With transition-state theory on rev-vdW-DF2//r2SCAN+rVV10 (no better than guessing on published processes), we obtain for the initial uptake of (cyclopentadienyl)tris(dimethylamido)hafnium with no inhibitor on clean Cu(111) versus β-Si3N4(0001) with surface densities of 6.0 nm⁻² OH and 6.0 nm⁻² NH (p_precursor = 10 Pa) (remark: this method missed its lab check on sticking probabilities; first steps on ideal surfaces, not a film's selectivity; the slab has a lower form; this approach missed its lab check on selectivity; uptake on Cu(111) may be too high; uptake on hydroxylated Si3N4 may be too high) a log₁₀ of the uptake-rate ratio of Cu(111) to hydroxylated Si3N4 at 150 °C of -1.6, a log₁₀ of the uptake-rate ratio of Cu(111) to hydroxylated Si3N4 at 250 °C of -2.5 and a log₁₀ of the uptake-rate ratio of Cu(111) to hydroxylated Si3N4 at 350 °C of -2.9.